In2BiSbS6 in Pmn2_1, no. 31 by mBJ -> calculated smallest direct gap 2.323 eV
TiTaGe in I4/mmm, no. 139 by PET-OMat-S (machine-learned potential) -> formation energy -0.46 eV per atom